Calculated properties

ωB97M-V//ωB97X-D3(BJ) run on gas-phase dissociative ionization e⁻ + SiH(NMe2)3 → Si(NMe2)3⁺ + H + 2 e⁻ (remark: not checked against measurements) finished: thermodynamic threshold energy at 0 K = 8.83 eV
r2SCAN+rVV10 run on O3 on hydroxyl-covered β-Ga2O3(010), terminal OH density 5.8 nm⁻², bridging OH density 5.8 nm⁻², molecular adsorption, coverage 0.73 nm⁻² (remark: not checked against measurements) finished: electronic adsorption energy ΔE_ads, exothermic negative = -0.57 eV
ωB97M-V with measured sublimation enthalpies run on reaction MoCp(CO)2(NO)(g) + 17/18 O3(g) → Mo(s) + 5/6 CpH(g) + 2 CO2(g) + 5/6 CO(g) + NO(g) (remark: this method missed its lab check) finished: reaction enthalpy ΔH at T = 298 K = -7.18 eV
PBEsol ΔSCF on r2SCAN+rVV10 geometries run on α-cristobalite SiO2(101) with 4.9 Q³ silanols/nm², surface O atom (bonded to H and Si, and to Mg of the adsorbate; 0.2 Å above the adsorbate-free surface's top heavy atom) beside intact adsorbed MgCp2, areal coverage of 0.61 per square nanometer (remark: its lab check passed, but had no case like this; partly dissociated, with a bond stretched by over 18%) finished: O 1s core-electron binding energy (CEBE) from the adsorbate-free substrate's vacuum level on a scale anchored to one measured line = 538.78 eV, O 1s relative binding energy (substrate line set to zero) = 0.84 eV
rev-vdW-DF2 run on H2O adsorbed on Al/Rh-terminated RhAl(110) finished: adsorption-induced change in zero-point energy = 0.07 eV, Bader charge on the adsorbate (net) = -0.10 e, adsorption-induced work function change at a coverage of one adsorbate per 1.01 nm² = -0.57 eV, highest unscaled harmonic adsorbate frequency ω_max = 3581 cm⁻¹
CCSD(T)//ωB97X-D3(BJ) run on gas-phase addition of H2 to MoOCl3 to form MoH(OH)Cl3 (remark: not checked against measurements) finished: ΔH_r(T = 298 K) = 82.7 kJ/mol
HSE06-D3(BJ)//r2SCAN+rVV10 run on amorphous Si3N4 with 4.3 NH2 and 4.3 NH per nm², reaction N-H* + HfCp(NMe2)3 → N-Hf(C5H5)(NMe2)2* + HNMe2 (HfCp(NMe2)3 = (cyclopentadienyl)tris(dimethylamido)hafnium) at a full inhibitor layer of CF3COOH (bound by CF3COOH + NH2* → C2O2F3* + NH3; 3.4 per nm²), 1.16 nm² cell (remark: not checked against measurements; from a constrained structure, not a true saddle; its edge-sharing tetrahedra may be unusually reactive; one patch of a glass that a learned potential made; the slab has a lower form) finished: saddle-point energy relative to the isolated reactants = 2.31 eV, activation barrier from the adsorbed state = 2.90 eV, transition-state energy difference between the inhibited and uninhibited surfaces (inhibited − uninhibited, each at its best site) = 2.90 eV
RPBE run on Cu (Fm-3m), Ag on Cu's site (remark: the same calculation in PBEsol missed its lab check) finished: relaxation volume = 6.6 Å3, dE_f/dε for biaxial strain in the (111) plane, tension positive = -67 meV/%, ∂E_form/∂ε for [100] uniaxial loading with free lateral relaxation, tensile strain positive = -10 meV/%